Calculated properties

Compound; Case; Functional; Remark; Result
amorphous Si2N2O; one H2 molecule, at one cell's bottleneck, in a ring of 5 Si and 5 N atoms, centred 2.09 Å from the nearest atom of the undisturbed glass, closest contact H to O 2.21 Å; PBE0-D3(BJ) on r2SCAN+rVV10 geometries; "not checked against measurements; a learned potential made the glass"; "bottleneck energy of the easiest permeation path through the glass, relative to the permeant in vacuum 1.04 eV; diffusion barrier (highest point on the lowest-barrier path through the glass, relative to the lowest-energy site) 1.08 eV"
reaction of adsorbed N₂H₄ with adsorbed O to give adsorbed NH₂NH and adsorbed OH on Ru(0001) pre-covered with 5.9 O atoms per nm²; simulation cell of 1.02 nm² in the surface plane; optB88-vdW//rev-vdW-DF2; "the same calculation in rev-vdW-DF2 missed its lab check on clean surfaces' barriers; a lower minimum lies just before the saddle"; reaction barrier referenced to the separately adsorbed reactants 0.33 eV
amorphous InGaZnO₄ cooled from the melt at 270 K/ps; O atom (bonded to 1 In and 2 Ga at 1.86 to 2.07 Å), pristine, quenched model 8; r2SCAN with semicore states; "such values missed their lab check; a learned potential made the glass"; ¹⁷O C_Q 5.62 MHz
amorphous GaZnO_x (Ga/Zn = 1/5); "Zn atom (neighbours O at 1.88, 1.92, 1.99 and 2.20 Å; nearest metal Zn at 2.62 Å; 4.67 Å from the defect) at an O vacancy (charge +1; the missing O was bonded to 5 Zn; nearest metals Zn at 2.2 Å, Zn at 2.2 Å, Zn at 2.3 Å, Zn at 2.4 Å and Zn at 2.7 Å)"; DFT (r2SCAN); "a learned potential made the glass; it may ionize in a larger cell; this form is never the stable one in HSE06"; "Ns↑ − Ns↓ in the atom's PAW sphere 0.003 electrons; np↑ − np↓ within the atomic PAW sphere 0.003 electrons; spin-up minus spin-down d occupation in the atom's PAW sphere 0.003 electrons"
the gas-phase reaction Hf(CH2tBu)Cl3 → HfCl3 + CH2tBu; -; a collision-limit estimate on ωB97M(2)//PBE0-D3(BJ); not checked against measurements; "log10 of the upper-bound first-order rate constant (s⁻¹) in the high-pressure limit at 200 °C -15.2; log10 of the upper-bound first-order rate constant (s⁻¹) in the high-pressure limit at 300 °C -9.1; log10 of the upper-bound first-order rate constant (s⁻¹) in the high-pressure limit at 400 °C -4.8"
uncovered W(110) vs. NH₂/NH-terminated amorphous Si₃N₄ (4.3 and 4.3 per nm² respectively); "initial uptake of MoCl5 after the inhibitor 1,3-dimethylimidazol-2-ylidene (100 Pa; a layer with a one-molecule gap in each cell wherever it stays), precursor supplied at 10 Pa"; transition-state theory on rev-vdW-DF2//r2SCAN+rVV10 (no better than guessing on published processes); "this method missed its lab check on sticking probabilities; first steps on ideal surfaces, not a film's selectivity; one patch of a glass that a learned potential made; the slab has a lower form; this approach missed its lab check on selectivity; uptake on Si3N4 may be too high; uptake on W(110) may be too high"; "log10 of the W(110)/Si₃N₄ uptake rate ratio at 250 °C 0.0; log10 of the W(110)/Si₃N₄ uptake rate ratio at 400 °C 0.5"
O-covered Cu(100) at a coverage of 11.8 O atoms/nm², starting from the clean surface; lateral cell area of 1.01 nm²; r2SCAN+rVV10; "a rebuilt layer, which a real surface needn't reach; from a provisional projection"; "arithmetic mean of the O-Cu ICOHP over added O atoms bonded to 4 Cu -2.40 eV; mean BO(O–Cu) by ICOBI, added O bonded to 4 Cu 0.29"
Si₀.₅Ge₀.₅(100)-(2×1), with one H on each dimer atom; etch step H2O2(g) → H2O (near the surface, with no covalent bond to it) + O (on its neighbour Si and a further Si), with the surface's Si-Si parted (the first reaction of H2O2 near the Ge-Si back bond of (*Si)2(*SiH)GeH), at a site where one Si atom starts bonded to Si at 2.35, Ge at 2.38, Ge at 2.40, Ge at 2.41 Å, 1.22 nm² cell; transition-state theory on rev-vdW-DF2//r2SCAN+rVV10; "r2SCAN+rVV10 missed its lab check on barriers; another bond may react more easily; one random arrangement of the alloy"; "log10 of the rate in s⁻¹ at which a free site reacts over the barrier with the gas at 1 Torr, 25 °C -0.9; log10 of the rate in s⁻¹ at which a free site reacts over the barrier with the gas at 1 Torr, 250 °C 0.5; log10 of the rate in s⁻¹ at which a free site reacts over the barrier with the gas at 1 Torr, 600 °C 1.5; log10 of the rate constant (s⁻¹) from the adsorbed state at 25 °C 4.9; log10 of the rate constant (s⁻¹) from the adsorbed state at 250 °C 7.9; log10 of the rate constant (s⁻¹) from the adsorbed state at 600 °C 9.5"